Task: estimate the HSE06 result for a randomly mixed alloy of Hf(S0.3705Se0.6295)2 (P-3m1).
Answer: calculated VBM–CBM gap 1.39 eV